Simulation summary

Calculations on a Si$_{\mathrm{Ga}}$ center in Fe$_{2}$CoGa (P4/mmm, no. 123) (1 of 8 replaced) with r2SCAN meta-GGA yield a substitutional energy of -0.18 eV. Calculations on a Sb$_{\mathrm{S}}$ center in Pt$_{4}$SSe$_{6}$Te (P1, no. 1) (1 of 4 replaced) with SOGGA (remark: doubtful: it includes the strain energy of another functional's geometry) yield a substitutional energy of -0.02 eV. With r2SCAN+rVV10, we obtain for a K$_{\mathrm{Hf}}$ center in 1T-hafnium ditelluride (P$\bar{3}$m1, no. 164) (1 of 9 replaced) a substitutional energy of 3.18 eV. With PET-OMat-S (machine-learned potential), we obtain for a Sc$_{\mathrm{Zr}}$ center in Cs$_{2}$Cu$_{2}$ZrTe$_{4}$ (C222, no. 21) (1 of 4 replaced) a substitutional energy of -0.11 eV. With SevenNet-l3i5 (machine-learned potential), we obtain for an As$_{\mathrm{S}}$ center (site 4 of 4) in Hf$_{2}$SnS$_{4}$Se$_{2}$ (P3m1, no. 156) (1 of 16 replaced) (remark: doubtful: it includes the strain energy of another functional's geometry) a substitutional energy of 2.33 eV. Calculations on a Zn$_{\mathrm{Ag}}$ center (site 4 of 4) in Ag$_{4}$HgGe$_{2}$S$_{7}$ (Cc, no. 9) (1 of 8 replaced) with r2SCAN+D3(BJ)-ATM (remark: doubtful: it includes the strain energy of another functional's geometry) yield a substitutional energy of -0.20 eV. With WC, we obtain for Ti substituting for Hf in tetragonal SrHfO3 (I4/mcm) (1 in 6) (remark: doubtful: it includes the strain energy of another functional's geometry) a substitutional energy of 1.08 eV. With r2SCAN meta-GGA, we obtain for a Pb$_{\mathrm{Pt}}$ center (site 1 of 2) in Ni3Ti-type TiPt$_{3}$ (1 of 24 replaced) a substitutional energy of 2.82 eV. With HSE06 hybrid DFT, we obtain for a N$_{\mathrm{O}}$ center (site 2 of 4) in iron(III) niobate (FeNbO$_{4}$) (C2/m, no. 12) (1 of 24 replaced) (remark: not the ground state) a substitutional energy of 5.27 eV. Calculations on an Al$_{\mathrm{Si}}$ center (10-fold site) in molybdenum disilicide (MoSi$_{2}$) (Pnma, no. 62) (1 of 16 replaced) with r2SCAN+D3(BJ)-ATM+SOC yield a substitutional energy of 0.51 eV. Calculations on an Au$_{\mathrm{Mg}}$ center in magnesium oxide (MgO) (Fm$\bar{3}$m, no. 225) (1 of 16 replaced) with LAK (remark: doubtful: it includes the strain energy of another functional's geometry) yield a substitutional energy of 8.43 eV. With r2SCAN meta-GGA, we obtain for Ga substituting for Nb in rhombohedral KNbO3 (R3m) (1 in 9) a substitutional energy of 7.83 eV. With PET-OMat-S (machine-learned potential), we obtain for a Ti$_{\mathrm{Hf}}$ center in HfMn (Fd$\bar{3}$m, no. 227) (1 of 12 replaced) a substitutional energy of 0.03 eV. Calculations on Cl substituting for Te (site 2 of 2) in Pt2S2SeTe (P3m1) (1 in 6) with r2SCAN+D3(BJ) yield a substitutional energy of 0.00 eV. With r2SCAN meta-GGA, we obtain for a Ge$_{\mathrm{Ag}}$ center in AgNCO (P2$_{1}$/m, no. 11) (1 of 8 replaced) (remark: doubtful: it includes the strain energy of another functional's geometry) a substitutional energy of 1.37 eV. Calculations on a Pb$_{\mathrm{Sb}}$ center (site 1 of 2) in Ca$_{8}$Sb$_{5}$Te (I$\bar{4}$, no. 82) (1 of 10 replaced) with PET-OMat-S (machine-learned potential) yield a substitutional energy of 1.50 eV. Calculations on Zn substituting for Cd in CsMg2Cd2As3 (Pmmm) (1 in 8) with r2SCAN meta-GGA yield a substitutional energy of -0.10 eV. Calculations on a Cd$_{\mathrm{In}}$ center (site 4 of 5) in In$_{5}$GaP$_{2}$Sb$_{4}$ (Pmm2, no. 25) (1 of 10 replaced) with SevenNet-l3i5 (machine-learned potential) yield a substitutional energy of -0.02 eV. Calculations on a Zn$_{\mathrm{Cu}}$ center in AgCu$_{2}$O$_{4}$ (C2/c, no. 15) (1 of 8 replaced) with AM05 (remark: doubtful: it includes the strain energy of another functional's geometry) yield a substitutional energy of -0.75 eV. Calculations on W substituting for Ta in Ta2VRh (P42/mmc) (1 in 16) with r2SCAN+SOC (remark: doubtful: it includes the strain energy of another functional's geometry) yield a substitutional energy of 0.48 eV. With r2SCAN+rVV10, we obtain for a Ga$_{\mathrm{Fe}}$ center (site 3 of 5) in Fe$_{5}$Co$_{3}$Pt$_{8}$ (Pm, no. 6) (1 of 10 replaced) (remark: doubtful: it includes the strain energy of another functional's geometry) a substitutional energy of -0.64 eV. Calculations on Se substituting for Hg in cinnabar (HgS) (P3221) (1 in 12) with DFT-LDA (remark: doubtful: it includes the strain energy of another functional's geometry) yield a substitutional energy of 1.80 eV. Calculations on an In$_{\mathrm{Sn}}$ center (4-fold site) in La$_{2}$Cu$_{4}$AlSn$_{3}$ (C222, no. 21) (1 of 9 replaced) with optB88-vdW (remark: doubtful: it includes the strain energy of another functional's geometry) yield a substitutional energy of 0.24 eV. With r2SCAN+SOC, we obtain for Ge substituting for Si (next to 5 Ni and 4 Pt) in PtNi3Si2 (P4mm) (1 in 8) (remark: doubtful: it includes the strain energy of another functional's geometry) a substitutional energy of 0.81 eV. Calculations on a S$_{\mathrm{Te}}$ center (site 2 of 7) in HfPd$_{3}$Te$_{7}$Se (P3m1, no. 156) (1 of 21 replaced) with SOGGA (remark: doubtful: it includes the strain energy of another functional's geometry) yield a substitutional energy of 0.19 eV. Calculations on a Ti$_{\mathrm{Hf}}$ center in Hf$_{3}$N (R$\bar{3}$c, no. 167) (1 of 24 replaced) with HSE06 hybrid DFT yield a substitutional energy of 0.15 eV. Calculations on a Cl$_{\mathrm{O}}$ center in Hf$_{2}$O (Pnnm, no. 58) (1 of 8 replaced) with r2SCAN meta-GGA (remark: doubtful) yield a substitutional energy of 5.03 eV. With DFT-LDA, we obtain for a Te$_{\mathrm{As}}$ center (site 1 of 2) in Ga$_{4}$As$_{3}$Bi (C2, no. 5) (1 of 18 replaced) (remark: doubtful: it includes the strain energy of another functional's geometry) a substitutional energy of 0.32 eV. Calculations on a Hf$_{\mathrm{Zr}}$ center in Sc$_{2}$ZrAl$_{6}$ (P6/mmm, no. 191) (1 of 6 replaced) with DFT-LDA (remark: doubtful: it includes the strain energy of another functional's geometry) yield a substitutional energy of 0.30 eV. With DFT (PBEsol), we obtain for a Pd$_{\mathrm{Co}}$ center in TaCoAl$_{5}$ (P4/mmm, no. 123) (1 of 4 replaced) a substitutional energy of -0.05 eV. Calculations on P substituting for Se (next to 1 Cu) in CsLa2CuSe4 (Cmcm) (1 in 16) with r2SCAN+D3(BJ)-ATM (remark: doubtful: it includes the strain energy of another functional's geometry) yield a substitutional energy of 2.50 eV. Calculations on Hg substituting for Al (site 2 of 2) in Ga2AlN3 (Pm) (1 in 8) with HSE06 hybrid DFT (remark: doubtful: it includes the strain energy of another functional's geometry) yield a substitutional energy of 7.72 eV.